A surface Rh atom (bonded to 9 Rh, and to S of the adsorbate; 0.1 Å above the adsorbate-free surface's top heavy atom; one of 3 alike) beside reacted COS (split into CO (on Rh) and S (on Rh)) on bare Rh(111) (coverage 1.01 per nm²) was studied in r2SCAN+rVV10 (remark: other products may be lower), where its Rh-Rh bond length (min) equals 2.64 Å, its maximum bond distance r_max(Rh–Rh) equals 2.75 Å and its distance from surface Rh to the bonded S atom of the adsorbate equals 2.24 Å.